Simulation summary

## BaMg2P2 in I4/mmm
r2SCAN results
volume per atom: 24.0 Å3/atom

## TiAlC2 in P4/mmm
PET-OMAD-S (machine-learned potential) results
lowest ω_opt(Γ) (< 0 if imaginary): 146.5 cm^-1

## PtCo3Ge2 in P4mm, No. 99
rev-vdW-DF2 results
density of states within about 0.4 eV of the Fermi energy: 1.045 states/eV per atom
spin polarization near EF: -57.19 %
maximum spin magnetic moment on a single atom: 1.244 μB

## TiMo3B4 in Pmm2, No. 25, on the lattice of TiNb3B4
PBEsol results
λe-ph: 0.469
electron mean free path λ (300 K): 5.135 nm

## CdRh2In in Fm-3m, No. 225
PBEsol results
remark: without LO-TO splitting
ω_max(Γ): 194 cm^-1

## TiRu2 in Fd-3m
RPA@r2SCAN results
heat of formation: -0.11 eV per atom

## In2Al2PAs3 in P-4m2
QSGW results
calculated E_gap: 1.89 eV

## ordered ZnSe0.5Te0.5 in P-4m2, No. 115, +1% uniaxial strain along [001]
HSE03 results
calculated E_gap: 1.74 eV
measured: unstrained ZnSe0.5Te0.5 (alloy, F-43m): band gap = 2.3 eV